Calculated properties

Task: estimate the r2SCAN+U and HSE06 result for FeAlTiO₅ [Cmc2₁].
Answer: highest polar LO phonon frequency 894 1/cm

Task: estimate the r2SCAN and r2SCAN+rVV10 result for K₅AuP₂ [P6₃/mmc] (remark: has imaginary modes).
Answer: highest polar LO phonon frequency 324 1/cm

Q: What does DFT-r2SCAN give for TeSO₄ [Cc]?
A: The highest polar LO phonon frequency is 1086 1/cm.

Task: estimate the r2SCAN and r2SCAN+rVV10 result for Rb₂S₅ [P2₁2₁2₁].
Answer: highest polar LO phonon frequency 505 1/cm